Calculated properties

r2SCAN+D3(BJ) predicts that monoclinic cadmium tin oxide (CdSnO₃) in No. 11 (-2.25% strain applied along the [010] axis) has a V/N of 15 Å³ per atom.